First-principles data

[r2SCAN meta-GGA] La₅Pb₃S (P6₃/mcm, No. 193): orbital-resolved DOS at EF for La 5d (eV⁻¹ per La atom) = 0.73, orbital-resolved DOS at EF for La 4f (eV⁻¹ per La atom) = 0.050, orbital-resolved DOS at EF for Pb 6s (eV⁻¹ per Pb atom) = 0.005, orbital-resolved DOS at EF for Pb 6p (eV⁻¹ per Pb atom) = 0.087, orbital-resolved DOS at EF for S 3p (eV⁻¹ per S atom) = 0.026
[r2SCAN meta-GGA] Y₄Fe₄Co₁₂B₃C (P6̄m2, No. 187): NN Co–C separation = 2.00 Å, NN Co–B separation = 2.02 Å, NN Fe–Co separation = 2.43 Å, NN Y–Co separation = 2.88 Å, NN Y–Fe separation = 2.92 Å
[r²SCAN+rVV10 shifted to the HSE06 gap] C12H12CoN8O2 (P21/c): long-wavelength limit of the optical refractive index n∞ = 1.82, electronic contribution to the dielectric constant = 3.30, n(589 nm) = 1.86, birefringence in the long-wavelength limit = 0.425, birefringence value (Δn) at λ = 589 nm = 0.462, Abbe number Vd = 26
[r2SCAN meta-GGA] TaVMo₂ (Pmma, No. 51): reflectance at 450 nm = 55 %, reflectance at 550 nm = 57 %, reflectance at 633 nm = 57 %, reflectance at 650 nm = 57 %
[r2SCAN meta-GGA] La₂Zn₃Ga (Fmmm, No. 69): abs. cross section per particle volume (small sphere in water, 400–700 nm) = 24 μm²/μm³, abs. cross section per particle volume (small sphere in water, 700–1350 nm) = 6.1 μm²/μm³
[r2SCAN meta-GGA] Ca₃ZnAl₃Sn₂ (P6̄2m, No. 189): bulk modulus = 54 GPa
[r2SCAN meta-GGA] Sr₂YSbO₆ (R3̄, No. 148): E_hull = 7 meV per atom, cohesive energy = 5.67 eV/atom, volumetric mass density = 5.67 g/cc, formation energy E_f calculated with spin–orbit coupling (SOC) = -2.933 eV/atom
[r²SCAN+rVV10] RuBr2Cl (Amm2): atomic volume = 24.9 Å³ per atom